Computed values

VFePd4 intermetallic (Cmmm) / PBEsol (remark: doubtful) / total magnetic moment per atom: 0.00 μ_B/atom
Cu7Ag intermetallic (Fm-3m), constrained to the Pd7Ag lattice / r2SCAN / density of states within about 0.2 eV of the Fermi energy: 0.343 states/eV per atom / single-crystal elastic constant C11: 58.64 GPa / single-crystal elastic constant C12: 27.07 GPa
Sc2MnAg (P4/mmm) / SevenNet-0 (machine-learned potential) / single-crystal elastic constant C44: 23.20 GPa / Poisson's ratio (Voigt–Reuss–Hill average): 0.324 / aggregate compressional wave velocity V_P: 3.862 km s⁻¹ / transverse elastic wave velocity in the polycrystal: 1.972 km s⁻¹ / θ_D from elastic constants: 246.8 K
Rh7Ag intermetallic (Fm-3m) / HSE12s (remark: without LO-TO splitting) / maximum zone-center phonon frequency (no LO-TO splitting): 264 cm-1
Ir3Co intermetallic (C2/m), 120° magnetic spiral / LDA (remark: doubtful) / total energy relative to the calculation initialised with parallel magnetic moments: 12.31 meV per Co atom
HfZr3STe7 (P3m1), pressure: 1.5 GPa / r2SCAN+D3(BJ) / density of states within about 0.4 eV of the Fermi energy: 0.268 states/eV per atom
CdAlSbS (R3m) / PBEsol / formation energy: -0.42 eV/atom
Mg2NiO4 (magnesium nickel oxide) (Cmmm), constrained to the Mg2PdO4 lattice / HSE06 / computed band gap E_g: 2.59 eV